Calculated properties

compound, system, method, remark, net Ru atom uptake per ALD cycle at 200 °C [atoms/nm²], net Ru atom uptake per ALD cycle at 300 °C [atoms/nm²], net Ru atom uptake per ALD cycle at 400 °C [atoms/nm²]
"thermal ALD of Ru on Ru(0001) from RuCp2, then chd", "doses: 10 Pa for 2 s then 100 Pa for 10 s, with 5 s purges, chd: 1,3-cyclohexadiene", a mean-field microkinetic model on RPBE//rev-vdW-DF2 (worse than guessing on published processes), "this model missed its lab check; the model has no sink for the precursor's carbon, so any that stays limits growth; no growth of Ru, with solid C favoured; that may be false, as this functional puts deposition too far uphill", 0.00, 0.00, 0.00